Relaxed structures from a DFT study of Nb on Zr's site next to Si on Zr's site in ZrO2 (P21/c)

They can include metastable forms and reference structures, such as a clean host or a free molecule. Learned potentials proposed many of the starting structures, and made any amorphous part.

A periodic cell (NbO96SiZr46, charge +1), relaxed in r2SCAN:
144
Lattice="-4.2817 -10.4501 -5.2588 4.2817 -10.4501 5.2588 -11.1779 5.2251 5.2588" pbc="T T T"
Zr -3.418 -10.198 -3.828
O -4.945 -9.107 -2.767
O -4.458 -11.775 -2.552
O -4.498 -6.561 -2.461
O -2.562 -9.441 -1.999
O -2.588 -14.842 -1.781
O -7.775 -9.563 -1.817
O -2.603 -4.309 -1.821
Zr -6.05 -10.672 -1.543
Zr -6.063 -5.445 -1.516
Zr -3.801 -13.293 -1.121
Zr -8.977 -8.053 -1.123
Zr -3.806 -8.048 -1.122
O -2.132 -17.438 -0.804
O -7.251 -12.167 -0.805
O -2.117 -12.135 -0.837
O -12.425 -6.926 -0.797
O -7.262 -6.939 -0.794
O -2.093 -6.919 -0.781
O -0.506 -19.82 -0.132
O -5.382 -14.406 -0.133
O -0.249 -14.36 -0.126
O -10.538 -9.17 -0.12
O -5.378 -9.173 -0.136
O -0.254 -9.183 -0.148
O -0.218 -3.968 -0.108
O -10.589 -3.948 -0.13
O -5.38 -3.946 -0.122
O -4.909 -11.724 0.094
O -10.081 -6.487 0.102
O -4.918 -6.489 0.137
O 0.091 -16.839 0.239
O -3.057 -13.94 0.793
O -3.021 -8.764 0.754
O -8.206 -8.725 0.791
O -8.227 -3.51 0.796
O -3.031 -3.492 0.783
Zr -1.355 -18.074 1.098
Zr -6.489 -12.852 1.085
Zr -1.338 -12.837 1.093
Zr -11.644 -7.628 1.101
Zr -6.474 -7.602 1.096
Zr -1.321 -7.622 1.103
Zr -11.642 -2.374 1.119
Zr -6.5 -2.393 1.116
Zr -1.316 -2.391 1.106
Zr -4.247 -15.449 1.519
Zr 0.874 -15.447 1.542
Zr 0.885 -10.27 1.521
Zr -9.338 -10.207 1.503
Zr -4.239 -10.232 1.502
Zr -9.411 -5.009 1.511
Zr -4.237 -4.992 1.522
Zr -4.268 0.22 1.539
Zr 0.965 -5.039 1.564
O -12.838 -6.046 1.739
O -2.557 -16.576 1.843
O -7.648 -11.33 1.812
O -2.534 -11.337 1.823
O -7.7 -6.127 1.827
O -2.535 -6.138 1.842
O -2.541 -0.903 1.825
O -7.698 -0.906 1.858
O -5.842 -14.333 2.505
O -0.681 -14.321 2.518
O -10.94 -9.206 2.519
O -5.823 -9.106 2.497
O -0.649 -9.12 2.517
O -10.992 -3.874 2.471
O -5.825 -3.887 2.501
O -0.621 -3.888 2.503
O -5.835 1.354 2.521
O -5.326 -11.789 2.745
O -10.548 -6.6 2.731
O -5.391 -16.993 2.756
O -0.216 -11.797 2.756
O -5.358 -6.565 2.756
O -0.185 -6.578 2.756
O -10.518 -1.349 2.755
O -5.372 -1.337 2.79
O -10.342 -12.314 3.104
O -3.502 -14.773 3.426
O -8.732 -14.581 3.371
O -8.623 -9.589 3.432
O -3.491 -9.536 3.416
O -8.672 -4.356 3.43
O -3.469 -4.314 3.407
O 1.686 -9.636 3.462
O -8.65 0.868 3.46
Zr -6.946 -15.888 3.731
Zr -1.791 -10.672 3.741
Zr -6.867 -10.62 3.703
Zr -6.943 -5.458 3.727
Zr -1.765 -5.451 3.731
Zr -12.103 -5.427 3.689
Zr -12.078 -0.215 3.748
Zr -12.041 -10.746 3.816
Zr -6.944 -0.248 3.787
Zr -4.697 -13.286 4.147
Si -9.309 -13.208 4.092
Zr 0.464 -13.276 4.15
Zr -9.851 -8.08 4.152
Zr 0.45 -8.083 4.174
Zr -4.681 -8.043 4.162
Zr -9.842 -2.837 4.16
Zr -4.678 -2.839 4.156
Zr -9.852 2.378 4.158
O -8.043 -12.209 4.382
O 2.227 -12.12 4.431
O -2.994 -12.159 4.474
O -8.142 -6.95 4.462
O -2.993 -6.91 4.493
O -8.112 -1.765 4.497
O -6.244 -9.176 5.132
O -1.151 -9.184 5.144
O -6.255 -3.955 5.115
O -10.928 3.934 5.339
O -5.826 -11.721 5.401
O -0.642 -11.726 5.392
O -10.949 -6.495 5.365
O -5.819 -6.498 5.394
O -0.646 -6.502 5.382
O -10.91 -1.277 5.4
O -5.805 -1.288 5.492
O -9.297 -13.787 5.704
O -9.074 -8.768 6.034
O -3.923 -3.528 6.036
O -3.932 -8.721 6.077
O 1.16 -8.71 6.085
O -9.122 -3.515 6.077
O -9.068 1.714 6.091
Zr -7.396 -7.629 6.374
Zr -2.226 -7.604 6.383
Zr -7.366 -2.516 6.427
Zr -5.113 -10.228 6.797
Zr -5.182 -4.999 6.765
O -8.579 -11.373 7.084
O -8.632 -6.203 7.136
O -3.471 -6.11 7.148
O -8.406 -0.92 7.149
O -6.938 -4.194 7.619
O -6.691 -9.118 7.766
O -6.288 -6.579 8.058
Nb -7.804 -5.429 9.002

A periodic cell (NbO96SiZr46, net moment 1 μB), relaxed in r2SCAN:
144
Lattice="-4.2817 -10.4501 -5.2588 4.2817 -10.4501 5.2588 -11.1779 5.2251 5.2588" pbc="T T T"
Zr -3.429 -10.19 -3.818
O -4.949 -9.11 -2.709
O -4.461 -11.781 -2.54
O -4.489 -6.571 -2.46
O -2.551 -9.443 -1.987
O -2.565 -14.85 -1.801
O -7.782 -9.568 -1.803
O -2.609 -4.337 -1.808
Zr -6.044 -10.672 -1.533
Zr -6.058 -5.449 -1.524
Zr -3.787 -13.304 -1.13
Zr -8.978 -8.054 -1.118
Zr -3.804 -8.054 -1.109
O -2.132 -17.425 -0.782
O -7.25 -12.164 -0.805
O -2.111 -12.14 -0.839
O -12.415 -6.93 -0.805
O -7.259 -6.947 -0.795
O -2.081 -6.93 -0.781
O -5.375 -14.399 -0.141
O -0.243 -14.371 -0.125
O -10.529 -9.186 -0.117
O -5.382 -9.178 -0.112
O -0.227 -9.182 -0.143
O -10.579 -3.951 -0.135
O -5.386 -3.954 -0.12
O -0.205 -3.981 -0.104
O -0.436 -19.739 -0.021
O -4.902 -11.725 0.097
O -10.08 -6.492 0.103
O -4.914 -6.499 0.132
O 0.117 -16.849 0.251
O -3.049 -13.945 0.785
O -3.02 -8.768 0.759
O -8.212 -8.726 0.804
O -8.226 -3.506 0.796
O -3.039 -3.516 0.812
Zr -1.329 -18.1 1.103
Zr -6.483 -12.852 1.081
Zr -1.328 -12.84 1.096
Zr -11.641 -7.626 1.105
Zr -6.475 -7.611 1.095
Zr -1.317 -7.624 1.107
Zr -11.627 -2.375 1.123
Zr -6.496 -2.393 1.114
Zr -1.324 -2.394 1.103
Zr -4.236 -15.451 1.521
Zr 0.886 -15.447 1.547
Zr 0.9 -10.256 1.532
Zr -9.34 -10.218 1.519
Zr -4.237 -10.237 1.51
Zr -9.409 -5.012 1.504
Zr -4.241 -5.004 1.519
Zr -4.267 0.226 1.544
Zr 0.987 -5.045 1.558
O -12.822 -6.051 1.742
O -2.556 -16.571 1.85
O -7.638 -11.323 1.81
O -2.538 -11.347 1.825
O -7.693 -6.123 1.813
O -2.531 -6.146 1.845
O -2.541 -0.898 1.837
O -7.698 -0.905 1.863
O -5.837 -14.328 2.503
O -0.676 -14.329 2.513
O -10.931 -9.201 2.521
O -5.824 -9.105 2.506
O -0.699 -9.118 2.505
O -10.983 -3.877 2.474
O -5.815 -3.889 2.488
O -0.606 -3.904 2.5
O -5.838 1.361 2.525
O -5.323 -11.788 2.747
O -10.534 -6.599 2.734
O -5.355 -6.572 2.746
O -5.393 -16.99 2.763
O -0.222 -11.802 2.758
O -0.176 -6.581 2.758
O -10.499 -1.35 2.765
O -5.373 -1.334 2.8
O -10.312 -12.272 3.125
O -3.498 -14.771 3.43
O -8.758 -14.57 3.372
O -8.62 -9.595 3.437
O 1.603 -9.599 3.447
O -3.498 -9.546 3.427
O -8.661 -4.352 3.412
O -3.469 -4.328 3.413
O -8.652 0.87 3.461
Zr -6.957 -15.884 3.719
Zr -1.781 -10.67 3.74
Zr -6.859 -10.616 3.708
Zr -6.939 -5.46 3.717
Zr -12.094 -5.431 3.689
Zr -1.756 -5.45 3.731
Zr -12.015 -10.781 3.821
Zr -12.068 -0.218 3.753
Zr -6.947 -0.241 3.787
Zr -4.692 -13.285 4.147
Si -9.302 -13.194 4.114
Zr -4.668 -2.845 4.147
Zr -9.859 2.396 4.15
Zr 0.478 -13.278 4.164
Zr -9.85 -8.082 4.159
Zr 0.446 -8.085 4.175
Zr -4.679 -8.039 4.164
Zr -9.827 -2.847 4.166
O -8.019 -12.208 4.383
O -8.136 -6.957 4.448
O -2.989 -12.16 4.475
O 2.191 -12.189 4.484
O -2.985 -6.918 4.486
O -8.092 -1.77 4.518
O -6.239 -9.173 5.137
O -6.257 -3.945 5.073
O -1.153 -9.182 5.15
O -5.81 -11.716 5.404
O -0.645 -11.725 5.401
O -10.952 -6.498 5.364
O -5.818 -6.478 5.369
O -0.658 -6.487 5.392
O -10.893 -1.289 5.407
O -10.901 3.913 5.371
O -5.83 -1.311 5.51
O -9.229 -13.783 5.727
O -9.064 -8.775 6.034
O -9.05 -3.556 6.043
O -3.911 -3.512 6.024
O -3.936 -8.708 6.087
O 1.158 -8.705 6.102
O -9.043 1.692 6.081
Zr -7.383 -7.614 6.373
Zr -2.235 -7.585 6.389
Nb -7.332 -2.517 6.389
Zr -5.114 -10.223 6.803
Zr -5.215 -4.945 6.75
O -8.558 -11.368 7.085
O -8.651 -6.23 7.113
O -3.463 -6.071 7.131
O -8.356 -0.967 7.15
O -6.97 -4.112 7.553
O -6.698 -9.12 7.771
O -6.223 -6.586 8.004
Zr -7.797 -5.419 9.007
